DD-PBE0 on HSE06 geometries run on α-quartz SiO2 (P3221, no. 154), Ag interstitial (Ag(i)), charge 0, spin 1/2, about C2 symmetry, nucleus: O with 2 Si at 1.61 Å, 3.38 Å from the atom with the most spin, mean of 2 alike (remark: this charge is never the stable one) finished: isotropic ¹⁷O hyperfine coupling a = -8.22 MHz, axial ¹⁷O hyperfine coupling b (A∥ = a + 2b) = -0.86 MHz, quadrupole coupling eQVzz/h of ¹⁷O = -5.51 MHz, net spin on the atom (in its Voronoi cell) = 0.013 electrons